DFT results

According to HISS, interstitial O near the interface of amorphous HfO2 on amorphous Al2O3 (1.5 Å into the amorphous Al2O3 from interface 1, bonded to 2 O at charge +2, bonded to 2 Al + 1 Hf at charge -2) (remark: one site in one model; not converged with the cell's size; the same calculation in HSE06 missed its lab check) has a transition level above valence band of amorphous HfO2 (0/-2) of 2.52 eV.

According to r²SCAN, near-interfacial V_O defect with one N atom added, a-HfO2 on a-SiO2 (within non-crystalline HfO2, 2.7 Å from interface no. 1) (remark: one site in one model; a metastable level in HSE06; the same calculation in HSE06 missed its lab check) has a transition level above valence band of amorphous HfO2 (+1/0) of 1.31 eV and a transition level above valence band of amorphous HfO2 (0/-1) of 1.51 eV.